First-principles data

formula; space group; case; theory; remark; result
Zn in place of one Al atom in the top plane of the Al/Rh-terminated RhAl(110) surface; -; -; r²SCAN+rVV10 on rescaled rev-vdW-DF2 geometries; the same calculation in rev-vdW-DF2 missed its lab check on pure metals; "Zn_Al defect formation energy with chemical potentials from solid Zn and solid Al 1.00 eV; solute segregation energy (zero at the corresponding site 4.3 Å deep, negative where this site is more stable) -0.12 eV"
β-Si3N4(0001) with 6.0 NH2 and 6.0 NH per nm²; -; Al atom (bonded to 2 C and Cl, and to N of the surface) of intact adsorbed AlMe2Cl, coverage 0.67 per nm²; r²SCAN on r²SCAN+rVV10 geometries; -; "ground-state q_Bader(Al) 2.33 e; net Bader charge of the core-ionized aluminum atom, core-hole charge included 2.45 e; screening electrons gained by the adsorbate with the core hole (Bader count, which overstates charge transfer) 0.18"
substitutional F on the O site in the W(001)/orthorhombic Hf0.5Zr0.5O2/W(001) stack; -; interface 2, 2.2 Å from the electrode's outermost plane, site bonded to 1 W and 2 Zr, 7.5×10¹³ /cm²; r2SCAN; "one site in one model; includes a wider rearrangement of the stack; not checked against measurements"; E_f(EF,electrode) relative to molecular F2 and molecular O2 0.19 eV
otherwise H-covered 4H-SiC(000-1); -; "reaction H2(g) + Cl* → H* + HCl(g) (exchange with a surface group; the two bonds swap partners) at a surface C atom, a neighbouring C bears H, 0.98 nm² cell"; HSE06-D3(BJ)//r²SCAN+rVV10 with a ωB97M-V cluster correction; not checked against measurements; "activation energy with respect to the adsorbed reactant 3.14 eV; saddle-point energy relative to the separated reactants 3.07 eV; ΔE‡_rev (adsorbed products) 3.93 eV"
scandium-doped ZrO2 in the polar Pca2_1 phase, Sc on 18.8% of cation sites with compensating V_O on 4.69% of O sites; -; stress-free, one Zr26Sc6O61 SQS, homogeneous ferroelectric reversal, oxygen shifting across the cation planes via the Pbcm phase; PBEsol; "not checked against measurements; a more distorted form of the stress-free polar phase is lower"; "polarisation switching barrier 134.6 meV per formula unit; relative energy of the reversed state (initial state = 0, dopants not redistributed) 8.5 meV per formula unit; Ps = ΔP/2 along the c axis 68.0 μC/cm2"
W (110), bare; -; "Mo(CO)6 adsorbed on a full inhibitor layer of aniline (bound by aniline → C6H6N* + ½ H2; 2.0 per nm²), less one molecule per cell,, 10 Pa gas pressure, 1.48 nm² cell"; transition-state theory on rev-vdW-DF2//r²SCAN+rVV10; "not checked against measurements; the adsorbed molecule has taken so much charge that it has all but reacted; with estimated vibrations"; lg θeq for molecular adsorption at 250 °C, with no reactions considered 0.0
gas-phase dissociation GaMe2(OCH2CF3)⁻ → GaMe(OCH2CF3)⁻ + CH3; -; -; ωB97M-V//ωB97X-D3(BJ); not checked against measurements; E_diss at 0 K 1.67 eV
SiF(NCO) → Si(NCO) + F (gas phase); -; -; CCSD(T)//ωB97X-D3(BJ); not checked against measurements; bond dissociation energy at 0 K 6.35 eV
hexagonal Ta5N6; P63/mcm, No. 193; -; RPBE on r²SCAN geometries; -; formation energy -0.93 eV per atom
amorphous Al2O3 with 7.2 OH/nm²; -; reaction O-H* + RuO4 → O-RuO3(OH)*, 1.11 nm² supercell; HSE06-D3(BJ)//r²SCAN+rVV10; "r2SCAN+rVV10 missed its lab check on barriers; includes a surface proton's move; one patch of a glass that a learned potential made; other bonds change too; the slab has a lower form"; energy barrier with respect to the adsorbed state 1.47 eV
hexagonal Al3Y; P63/mmc, No. 194; point defect Y_Al; LAK + defect scattering theory; not checked against measurements; orientationally averaged specific residual resistivity (dilute limit) 43.1 μΩ cm per at.%
gaseous CF3CHOH; -; -; ωB97M-V//ωB97X-D3(BJ); not checked against measurements; AEA with rearrangement upon electron attachment 2.33 eV
hexagonal WC; P-6m2, No. 187; freestanding 0.43-nm-diameter nanowire oriented along the [2-1-10] direction, 4-atom W2C2 repeat unit; PBEsol on rescaled r²SCAN geometries; "this method missed its lab check on elements' work functions; partly reconstructed from the ideal cut"; electron work function 4.48 eV
SiCl4_ads → SiCl3_ads + Cl_ads on silicon-terminated Mo5Si3(110); -; -; optB88-vdW//rev-vdW-DF2; the same calculation in rev-vdW-DF2 missed its lab check; "intrinsic activation energy of the surface step, from the adsorbed reactant 0.58 eV; Ea,app (from the gas-phase reactant) 0.07 eV"
cubic ZrCu2Cd; Fm-3m, No. 225; cell and coordinates from the r²SCAN meta-GGA; PBEsol + Boltzmann transport with a constant mean free path; not checked against measurements; "orbital magnetoresistance with the field perpendicular to the current (three-axis average, field × mean free path = 100 T nm) 1.0 %; orbital magnetoresistance with the field perpendicular to the current (three-axis average, field × mean free path = 1000 T nm) 49 %; longitudinal orbital magnetoresistance Δρ/ρ at Bℓ = 100 T nm, averaged over three axes 0.26 %; longitudinal orbital magnetoresistance Δρ/ρ at Bℓ = 1000 T nm, averaged over three axes 5.7 %"
monoclinic ZrO2; P21/c; vacancy of O next to a vacancy of O, charge -1, spin 1/2, on the O site with 4 Zr at a mean 2.21 Å and the O site with 4 Zr at a mean 2.21 Å, about Ci symmetry, nucleus: Zr with 7 O at 2.03 to 2.29 Å, 3.93 Å from the atom with the most spin, mean of 2 alike; r²SCAN on HSE06 geometries; not checked against measurements; ⁹¹Zr quadrupole coupling constant CQ -24.4 MHz